Crystal; Space group; Theory; Nearest neighbours (V–V) [Å]; Nearest neighbours (Ti–V) [Å]
TiV2; I4/mmm, no. 139; r2SCAN; 2.68; 2.73